Computed values

HSEsol gives BiO6Pb2Sc (Fm-3m) a calculated smallest direct gap of 3.571 eV.